{"compound": "zinc-blende SiGe", "system": "silicon–germanium divacancy (V_Si–V_Ge), an ordered alloy, charge +1, spin 1/2, about Cs symmetry, nucleus: Ge with 4 Si at 2.38 to 2.44 Å, 5.97 Å from the atom with the most spin, mean of 2 alike", "method": "DD-PBE0 on HSE06 geometries", "remark": "the isotropic part lacks core polarization", "a_iso(⁷³Ge) [MHz]": -8.54, "⁷³Ge dipolar hyperfine constant T (A∥ = a_iso + 2T) [MHz]": -1.28}